Crystal	Space group	System	Method	Remark	Formation enthalpy [eV]
orthorhombic BaCl₂	Pnma	neutral Va_{Ba}, 24-atom supercell, Cl-rich conditions	PBE+D3	doubtful: it includes the strain energy of another functional's geometry	0.66